Calculated properties

Within DFT (PBE), the (110) chalcopyrite copper indium disulfide surface (film 5.8 angstroms in thickness) (remark: doubtful: it includes the strain energy of another functional's geometry) is found to have an E_surf of 0.49 J m-2. the (110) V2HfSi surface [Fm-3m] (film 6.5 angstroms in thickness) was studied in DFT (PBE) (remark: doubtful: it includes the strain energy of another functional's geometry), where its E_surf equals 1.97 J m-2. Within DFT (PBEsol), the (110) Pt2Mo-type VNi2 surface [Immm] (film 6.1 angstroms in thickness) is found to have an E_surf of 2.55 J m-2. Within BLYP, the (001) rock-salt chromium(II) telluride surface (film 14.3 angstroms in thickness) (remark: doubtful: it includes the strain energy of another functional's geometry) is found to have an E_surf of 0.11 J m-2. the (001) barium disulfide surface [Cmcm] (film 9.0 angstroms in thickness) was studied in DFT (PBEsol), where its E_surf equals 0.38 J m-2. Within RPBE, the (110) surface of MoFeCuMg [P4mm] (5.6 Å film) (remark: doubtful: it includes the strain energy of another functional's geometry) is found to have an E_surf of 1.73 J m-2. The (100) surface of SnMgO2 [P4/nmm] (9.3 Å film) was studied in PBE+D3 (remark: doubtful: it includes the strain energy of another functional's geometry), where its E_surf equals 0.99 J m-2. Within PET-MAD-S 1.6 (machine-learned potential), the (10-10) Zr2CN surface [R-3m] (film 4.7 angstroms in thickness) is found to have an E_surf of 3.28 J m-2. The (010) surface of Mo2C [Pbcn] (12.1 Å film) was studied in PET-OMat-S (machine-learned potential), where its E_surf equals 2.92 J m-2. Within DFT (PBEsol), the (100) In3NAs2 surface [I-4m2] (film 6.1 angstroms in thickness) is found to have an E_surf of 0.65 J m-2. The (10-10) surface of NiCu2Al3 [P-3m1] (3.6 Å film) was studied in DFT (PBE) (remark: doubtful: it includes the strain energy of another functional's geometry), where its E_surf equals 1.47 J m-2. the (11-20) wurtzite aluminium antimonide surface (film 4.4 angstroms in thickness) was studied in CHGNet 0.3.0 (machine-learned potential), where its E_surf equals 0.36 J m-2. The (110) surface of zinc-blende GaP [F-43m] (9.7 Å film) was studied in DFT (PBE), where its E_surf equals 0.75 J m-2. Experiment gives the (110) surface of GaP (F-43m) a surface energy of 1.5 J/m² (single crystal, (110) face, indentation bend fracture). Within DFT (PBEsol), the (110) YAl2N3 surface [Cmc2_1] (film 5.0 angstroms in thickness) is found to have an E_surf of 1.67 J m-2. the (10-10) tungsten mononitride surface [P6_3mc] (film 7.5 angstroms in thickness) was studied in AM05 (remark: doubtful: it includes the strain energy of another functional's geometry), where its E_surf equals 1.65 J m-2. Within r²SCAN+D3(BJ)-ATM, the (100) Li2MgZrO4 surface [I-4m2] (film 6.3 angstroms in thickness) is found to have an E_surf of 1.25 J m-2.